First-principles data

HSE06 run on monoclinic ZrO2 (#14), zirconium-site lanthanum next to zirconium-site titanium, ground-state structure at each charge state q (remark: the supercell may bias an open shell's anisotropy; not checked against measurements) finished: (-1/-2) charge transition level above the VBM at -1.5% hydrostatic volume change = 4.184 eV, (-1/-2) charge transition level above the VBM at +1.5% hydrostatic volume change = 4.098 eV, CTL (-1/-2) referenced to the valence band edge, -2% in-plane biaxial strain on (001) = 4.407 eV, CTL (-1/-2) referenced to the valence band edge, +2% in-plane biaxial strain on (001) = 3.922 eV, CTL (-1/-2) referenced to the valence band edge at -1% strain, uniaxial loading along [100] = 4.184 eV, CTL (-1/-2) referenced to the valence band edge at +1% strain, uniaxial loading along [100] = 4.090 eV
r2SCAN run on anatase-phase TiO2 (space group I41/amd) with 6.25% of the Ti atoms replaced by Sb (1.8×10²¹ cm⁻³), regularly spaced neutral dopants, constrained to the pristine r2SCAN cell (remark: the same calculation in HSE06 missed its lab check) finished: relative shift in the optical (conductivity) effective mass caused by the spin–orbit interaction (undoped host, rigid-band model, matched electron concentration) = 0.0 %
LAK ΔSCF on r2SCAN geometries run on amorphous phase of In-Ga-Zn-O with 1:2:1 cation stoichiometry, Ga atom (with a share of the trapped electrons; neighbours O at 1.86, 1.87 and 1.92 Å; nearest metal In at 2.64 Å; 1.7 Å from the defect) at an O vacancy (charge 0; the missing O was bonded to 1 In, 1 Ga and 1 Zn; nearest metals In at 1.3 Å, Ga at 1.7 Å, Zn at 3.2 Å, In at 3.4 Å and Zn at 3.5 Å) (remark: not checked against measurements; a learned potential made the glass; includes a lasting rearrangement of the glass) finished: gallium 2p core-level binding energy minus its mean value in the film without defects = 0.08 eV
HSE06 on r2SCAN+rVV10 geometries run on substitutional F on the O site at the 180° domain wall lying in the (21-30) plane of wurtzite ZnO, IDB* domain wall, kink-to-kink distance 2½ cells, step carried by the kinks already present, charge state q = +1, planar defect density of 1 per 89 Å² of wall (remark: not checked against measurements; uncorrected for its images' field, which can attract the wall) finished: Eb to the domain wall (positive if attractive) = 0.144 eV, abs(E_domain 1 − E_domain 2) of the defect = 0.003 eV
r2SCAN+rVV10 run on tetragonal (P42/nmc) ZrO2 with S on 1.56% of the anion sites, stress-free, Zr32O63S cell (remark: the tetragonal cell is distorted, and is tetragonal only on average) finished: volumetric mass density = 5.996 g/cm^3, effective polar phonon wavenumber = 200 1/cm
B3LYP-D4/C-PCM run on second transition state in the aqueous cleavage of the Si-Sb bond of SiH2(OH)-SbH2 (a cluster model of antimony-doped silicon) by F⁻ with NH4⁺, 3 further explicit waters, etchant at 1 mol/L, its parts already together, associative path; at this point: Si-Sb breaks finished: d(Si–Sb) for the bond to the leaving group = 3.611 Å, modulus of the imaginary frequency ωi = 38 1/cm
ωB97M-V//ωB97X-D3(BJ) run on gas-phase oxidative addition of SiH2Cl2 to IrCl3 to form IrH(SiHCl2)Cl3 finished: ratio of the Eckart tunneling-corrected to the uncorrected rate constant for the highest TS at 100 °C = 1, ratio of the Eckart tunneling-corrected to the uncorrected rate constant for the highest TS at 200 °C = 1, ratio of the Eckart tunneling-corrected to the uncorrected rate constant for the highest TS at 300 °C = 1, ratio of the Eckart tunneling-corrected to the uncorrected rate constant for the highest TS at 400 °C = 1
HSE06 on r2SCAN geometries run on amorphous In-Ga-Zn oxide (In:Ga:Zn = 3:1:2), Ga atom (bonded to 4 O; 3.85 Å from the defect) at an O vacancy (charge +2; the missing O was bonded to 3 In; nearest metals In at 2.5 Å, In at 2.6 Å, In at 3.0 Å, Zn at 3.2 Å and Zn at 3.4 Å) (remark: such values missed their lab check; a learned potential made the glass) finished: C_Q(⁷¹Ga) = -9.7 MHz
PW6B95-D3(BJ)//ωB97X-D3(BJ) run on gas-phase reaction NbCl4F + HF → NbCl3F2 + HCl (remark: the same calculation in ωB97M-V missed its lab check on activation energies) finished: Δ‡H at 298 K (singlet PES, referenced to separated reactants) = 3.9 kJ/mol
PBEsol run on interstitial O in a heterostructure of amorphous Al2O3 between TiN(001) electrodes, within the electrode, d = 2.1 Å from interface 1, 8.6×10¹³ cm^-2 (remark: one site in one model; the defect moves or rebonds away from this site) finished: net atomic charge of O from Bader analysis = -1.39 e
r2SCAN run on V2N (P-31m), Ag migration by the vacancy mechanism, on V's site, paired with a vacancy of V (remark: not checked against measurements) finished: Eb(solute–vacancy), with Eb > 0 for attraction = 0.58 eV
r2SCAN+rVV10 run on hydrogen-terminated germanium (111) with one Ge-H bond per top-layer atom, etch step (*Ge)GeCl3 → *GeCl + GeCl2(g) (GeCl2 leaving), simulation cell of 1.25 nm² (remark: this method missed its lab check on barriers) finished: activation energy Ea = 1.14 eV, transition-state energy relative to the adsorbed products = 0.54 eV, effective barrier (largest energy rise from an earlier to a later state along the pathway, including desorption) = 1.14 eV